compound & case & method & remark & log10 k$_{f}$(200 °C) in s⁻¹ & log10 k$_{f}$(300 °C) in s⁻¹ & log10 k$_{f}$(400 °C) in s⁻¹ & log10(k$_{rev}$/s⁻¹) at 300 °C, per site at unit coverages \\
\hline
CH$_{3}$CO* fragmentation step giving CH$_{3}$* + CO* on an Mo(321) slab & - & harmonic transition-state theory on rev-vdW-DF2 & this method missed its lab check on barriers & 0.4 & 2.7 & 4.4 & -2.4 \\
CHC* → C2* + H* on Ru(0001) already carrying 3.9 × 10¹⁴ CN/cm² & cell cross-section 1.02 nm^2 & harmonic transition-state theory on optB88-vdW//rev-vdW-DF2 & the same calculation in rev-vdW-DF2 missed its lab check on clean surfaces' barriers & -0.3 & 2.1 & 3.8 & 8.1 \\
reaction Ti(CH2)(CH3)Cp2* → Ti(CH3)Cp2* + CH2* on Al-terminated Al3Ti(110) & - & harmonic transition-state theory on rev-vdW-DF2 & this method missed its lab check on barriers; no saddle was found on the path & 8.9 & 10.0 & 10.9 & 9.5 \\
surface reaction BN(C(CH$_{3}$)(NCH$_{3}$))(CH$_{3}$)(ads) → Me-amd(ads) + B(ads) on Rh(111) & Me-amd: N,N'-dimethylacetamidinate & harmonic transition-state theory on RPBE//rev-vdW-DF2 & - & -5.4 & -2.3 & -0.1 & 7.9 \\
CHCHC* → CCHC* + H* on the Si/Ti-terminated C54-TiSi$_{2}$(131) surface (lattice parameters a < b < c) & - & harmonic transition-state theory on RPBE//rev-vdW-DF2 & - & 3.5 & 5.2 & 6.4 & 7.4 \\
conversion of *cyclo[C(CH$_{2}$CH$_{3}$)(O)CHCHCHCH] to *EtCp and *O on the (111) facet of Ir & - & harmonic transition-state theory on RPBE//rev-vdW-DF2 & - & 2.3 & 4.2 & 5.5 & 1.9 \\
MoO(HCl)N* dissociation to MoON* + HCl* on β-Mo$_{2}$N(001) (Mo/N termination) & - & harmonic transition-state theory on rev-vdW-DF2 & this method missed its lab check on barriers & 7.3 & 8.4 & 9.1 & 8.5 \\